Computed values

Compound & Space group & Case & Theory & Calculated electronic gap between occupied and empty levels [eV] \\
\hline
WMoS2Se2 & P3m1 & neutral S vacancy (site 4 of 4), 36-atom cell & PBE+D3(BJ) & 0.065 \\
InGaAs2 & P3m1 & neutral As vacancy (next to 4 Ga), 32-atom cell & DFT-PBEsol & 0.000 \\